First-principles data

α-Al2O3, zirconium–germanium complex (Zr_Al–Ge_Al), charge -1, spin 1/2, about C3 symmetry, nucleus: O with 4 Al at 1.81 to 2.02 Å, 4.2 Å from the atom with the most spin, mean of 3 alike | HSE06 | ¹⁷O A-tensor eigenvalue of smallest magnitude: -3.34 MHz | principal component of A(¹⁷O) with the second-largest magnitude: -3.37 MHz | oxygen-17 hyperfine interaction tensor eigenvalue farthest from zero: -4.74 MHz | A_iso^core(¹⁷O): 0.22 MHz
non-crystalline In-Ga oxide of metal composition In:Ga = 1:5, Ga atom (bonded to 4 O; 2.53 Å from the defect) at interstitial H (charge -1; as a hydroxyl; nearest metals Ga at 2.3 Å, Ga at 2.5 Å, Ga at 2.6 Å, Ga at 2.7 Å and Ga at 2.7 Å) | HSE06 on r2SCAN geometries (remark: such values missed their lab check; a learned potential made the glass; metals trap two of the electrons, and in HSE06 such forms are almost never as stable as charge +1; includes a lasting rearrangement of the glass) | ⁷¹Ga C_Q: -16.0 MHz
amorphous InGaZnO4 of low density (5.53 g/cm³), O atom (bonded to 1 In, 1 Ga and 2 Zn; 3.21 Å from the defect) at an O vacancy with one H 4.3 Å away (charge +1; as H on metal; the missing O was bonded to 3 Ga and 1 Zn; the metals nearest to the vacant site are Ga at 2.1 Å, Zn at 2.2 Å, Ga at 2.4 Å, Ga at 2.5 Å and Ga at 3.1 Å) | r2SCAN (remark: such values missed their lab check; a learned potential made the glass; the structure isn't a minimum in HSE06) | ¹⁷O NMR quadrupolar coupling parameter C_Q: 2.03 MHz | electric-field-gradient (EFG) asymmetry η: 0.34
bare monoclinic HfO2(001), C atom (in C5HF6O2; bonded to 3 F and C; C-F 1.32 to 1.41 Å, C-C 1.56 Å) of reacted hexafluoroacetylacetone (enol) (split into C5HF6O2 (on Hf and O) and H (on O)), coverage 0.95 per nm² | r2SCAN ΔSCF on r2SCAN+rVV10 geometries (remark: not checked against measurements; the surface is metastable, as it has a lower form; other products may be lower; less sure, as electrons probably drifted into a level that the hole pulls down) | C 1s binding energy shift relative to gas-phase Hhfac (C bonded to 3 F and C, at 1.32, 1.34, 1.35 and 1.54 Å from its heavy neighbors): -1.48 eV | final-state (screening) part of the C 1s shift (relative to C bonded to 3 F and C in gaseous Hhfac, 1.32, 1.34, 1.35 and 1.54 Å from its heavy neighbours): -1.41 eV
diamond cubic Si (space group No. 227), sodium–gold complex (Na_i–Au_Si), charge -1, spin 1/2, about C1 symmetry, nucleus: Na with 9 Si at 2.52 to 2.78 Å and 1 Au at 2.57 Å, part of the defect, 2.77 Å from the atom with the most spin | HSE06 | C_Q(²³Na): -3.29 MHz | EFG asymmetry (V_xx − V_yy)/V_zz: 0.26 | ∫(ρ↑ − ρ↓) dV over the atom's Voronoi cell: 0.014 electrons | spin-up minus spin-down p occupation in the atom's PAW sphere: 0.001 electrons
a free-standing (111) film of 6 cation layers cut from polar orthorhombic (Pca21) HfO2, polar axis c, with 1 × (OH⁻ added on the positive face and H⁺ added on the negative face), doped with 2 Gd for Hf and 1 O vacancy per 45 Å² cell, dopants in the outermost cation layer at the polarization's negative face | r2SCAN on r2SCAN+rVV10 geometries (remark: not checked against measurements; includes a lasting rearrangement of the host; sensitive to the arrangement of H) | change in vacuum-level offset upon doping (positive-polarization face minus negative-polarization face): 1.00 eV
cubic BN (F-43m) doped with Be on 3.12% of the B sites (2.7×10²¹ cm⁻³), periodically repeated neutral dopants, lattice constants fixed at the undoped r2SCAN values, no SOC | LAK on r2SCAN geometries (remark: not checked against measurements) | E_V − E_F: 0.293 eV | distance of the Fermi level below the bottom of the conduction band: 5.787 eV
pristine β-Ga2O3(010), surface Ga atom (bonded to 3 O, and to N of the adsorbate; 0.2 Å below the adsorbate-free surface's top heavy atom; one of 3 alike) beside intact adsorbed HfCp(NMe2)3, at a coverage of 0.73/nm² | r2SCAN ΔSCF on r2SCAN+rVV10 geometries (remark: its lab check passed, but had no case like this; the surface is metastable, as it has a lower form; partly dissociated, with a bond stretched by over 18%; a bond of the surface opens) | Ga 2p3/2 core-level shift with respect to the substrate line: -0.12 eV | initial-state Ga 2p3/2 chemical shift referenced to the substrate signal: 0.13 eV | ΔBE_final(Ga 2p3/2) vs. substrate peak: -0.25 eV
Al3Nb (space group No. 139), tantalum substituting for aluminum, most stable of the symmetry-inequivalent sites | r2SCAN (remark: not checked against measurements) | dissolution energy of Ta with elemental bulk Ta and Al as reference states: 1.37 eV
decomposition of *HCOOH to *HCO and *OH on C2H5-modified Ru(0001) (C2H5 coverage 4.9 nm⁻²), supercell area of 1.02 nm² | harmonic transition-state theory on optB88-vdW//rev-vdW-DF2 (remark: the same calculation in rev-vdW-DF2 missed its lab check on clean surfaces' barriers; the layer has a lower arrangement that the search missed; the search may have missed a lower arrangement of the layer; any barrier to entering the layer is left out) | log₁₀ of the reaction probability per gas-surface collision at 300 °C, without blocking by the layer: -0.6
quartz-type GeO2, silicon–silicon complex (Si_Ge–Si_Ge), charge 0, C1 symmetry, local vibrational mode: the 6th highest of 16 | r2SCAN (remark: may lie within the host's longitudinal optical band) | mode kinetic energy fraction on the 4th largest contributor of the 4 O neighbours 1.63 Å from the defect's Si: 0.05
dissociation of adsorbed NH3 into adsorbed NH2 and H on PF3-precovered Rh(111) (3.0 PF3 per nm²), supercell area of 1.01 nm² | rev-vdW-DF2 (remark: this method missed its lab check on clean surfaces' barriers) | forward activation barrier from the adsorbed reactant: 1.41 eV | reverse activation barrier from the separately adsorbed products: 1.19 eV | transition-state destabilization relative to the clean surface, both energies referenced to the gas (positive = less stable): -0.09 eV